| formula | symmetry | system | theory | average nearest-neighbour interatomic distance [Å] | height difference between the highest and lowest nuclei in the film [Å] | minimum atomic pair distance r_min [Å] |
|---|---|---|---|---|---|---|
| Sr2PtAl | R3m, no. 160 | (11-20)-oriented surface, 4.3 Å slab | r²SCAN | 2.711 | 3.084 | 2.431 |